Calculated properties

| crystal | space group | system | method | mean atomic volume [Å^3/atom] |
|---|---|---|---|---|
| monoclinic Ca5P8 | C2/m | under biaxial strain of +2% in the (001) plane | DFT-r2SCAN | 23.2 |
| monoclinic Ti2NbSiGe5 | C2 | P = 8 GPa | r²SCAN+rVV10 | 14.7 |
| trigonal Co3Pt4Cu5 | P3m1 | uniaxial strain ∥ [11-20]: +0.75% | DFT-r2SCAN | 13.0 |
| hexagonal In2CN2O2 | P63/mmc | - | MACE-MPA-0 (machine-learned potential) | 12.9 |